DFT results

5-layer stack of WSe2 in AbA BcB CaC BcB CbC stacking, stacking written from the bottom layer up, anion sites capitalized; LDA (remark: not checked against measurements); change in average atomic-site electrostatic potential from layer 1 to layer 2 (numbered from the bottom up) -52.2 mV; change in average atomic-site electrostatic potential from layer 2 to layer 3 (numbered from the bottom up) -63.0 mV; change in average atomic-site electrostatic potential from layer 3 to layer 4 (numbered from the bottom up) 61.7 mV; change in average atomic-site electrostatic potential from layer 4 to layer 5 (numbered from the bottom up) -12.1 mV
V_O in a-Ga-Zn-O (Ga:Zn = 1:1), 162-atom cell, configuration 1, Fermi energy at the conduction band edge, ½O2 reference; r²SCAN (remark: a learned potential made the glass; not checked against measurements); E_form,min + E_mig (long-range), charge +2 4.54 eV
antipolar o-phase of ZrO2 with space group P 2_1/b 2_1/c 2_1/a (Pbca), lattice-matched to the polar phase's (111) plane under +2% biaxial strain, in its own preferred orientation by energy; r²SCAN (remark: not checked against measurements); ΔE vs. polar Pca21 film 3.1 meV per formula unit
amorphous InGaZnO_x (In/Ga/Zn molar ratio 2/3/1), O atom (bonded to 3 Ga; 3.38 Å from the defect) at interstitial H (charge -1; as H on metal; nearest metals Zn at 1.6 Å, Ga at 2.6 Å, Ga at 2.7 Å, Ga at 3.1 Å and Ga at 3.1 Å); r²SCAN (remark: such values missed their lab check; a learned potential made the glass; usually not the lowest form at this charge); oxygen-17 quadrupolar coupling C_Q 4.25 MHz; electric-field-gradient (EFG) asymmetry η 0.60
reaction Zn(C2H5)(hfac)* → Zn(hfac)* + C2H5* on Rh(111), hfac: hexafluoroacetylacetonate; harmonic transition-state theory on rev-vdW-DF2 (remark: this method missed its lab check on barriers); log10(k_f/s⁻¹) at 200 °C 11.3; log10(k_f/s⁻¹) at 300 °C 11.5; log10(k_f/s⁻¹) at 400 °C 11.7; log10 of the reverse reaction rate per site in s⁻¹ at unit coverages and 300 °C 10.7; log10 γ at 300 °C, γ = reaction probability per gas-surface collision 0.0
Ru(10-11) with adsorbed CHCCHCHCCH; optB88-vdW//rev-vdW-DF2 (remark: the same calculation in rev-vdW-DF2 missed its lab check on binding energies); Gibbs adsorption energy within the harmonic approximation at 200 °C and 10 Pa -4.83 eV; Gibbs adsorption energy within the harmonic approximation at 300 °C and 10 Pa -4.50 eV; Gibbs adsorption energy within the harmonic approximation at 400 °C and 10 Pa -4.18 eV
amorphous InGaZnO_x (In/Ga/Zn molar ratio 5/1/6), In atom (bonded to 5 O; 3.59 Å from the defect) at an O vacancy holding two H (charge +2; as one H on metal and a hydroxyl; the missing O was bonded to 1 In and 3 Zn; nearest metals Zn at 1.8 Å, In at 2.0 Å, Zn at 2.4 Å, Zn at 2.4 Å and In at 3.6 Å); HSE06 on r2SCAN geometries (remark: such values missed their lab check, which had only other elements; a learned potential made the glass; includes a lasting rearrangement of the glass); ¹¹⁵In quadrupole coupling C_Q (eQV_zz/h) -65 MHz
bare Mo(110) slab, reaction MoO2Cl2 → MoO2Cl2* (between the inhibitors) at a full inhibitor layer of butylamine (bound by BuNH2 → C4H10N* + ½ H2; 5.9 per nm²), slab cell with a surface area of 1.54 nm²; optB88-vdW//r2SCAN+rVV10 (remark: not checked against measurements; the adsorbed precursor is ionized, so this holds only at about one per cell; the inhibitors move aside, over an unknown barrier; the top may be a constrained point on the way into the layer); activation energy E_a referenced to the adsorbed state 2.26 eV
Si(100)-p(2×2) + 8.5 Cl/nm², adsorbed on the bare buckled-dimer surface, removal of one surface atom as SiCl3(g), A = 1.18 nm² per surface cell; RPBE//r2SCAN+rVV10 (remark: not checked against measurements; a rebuilt layer, which a real surface needn't reach; an upper bound); minimum removal energy over the sites sampled, any ligands coming from the surface 1.67 eV
β-Si3N4(0001) (NH2: 6.0 nm⁻², NH: 6.0 nm⁻²), band of the Mo-N stretch of NH2 bonded to Mo (one mode per cell) at the reacting site after the step N-MoF5* + NH3 → N-MoF4(NH2)* + HF (earlier: MoF6 binds at N-H and loses F as HF; one surface proton had also moved), A_cell = 1.5 nm²; GGA-PBEsol (remark: the product may have lower forms); average bond length for the stretching mode 1.932 Å
electron ionization of gaseous CdI with loss of a neutral iodine atom to leave Cd⁺ + 2e⁻; r2SCAN-D4//ωB97X-D3(BJ) (remark: not checked against measurements); thermodynamic threshold energy at 0 K 10.05 eV
decomposition of gaseous ZrF4(OH2)⁻ (loosely associated fragments) into neutral ZrF3(OH2) and the F⁻ anion; ωB97M-V//ωB97X-D3(BJ) (remark: not checked against measurements); reaction energy for dissociation at 0 K 3.71 eV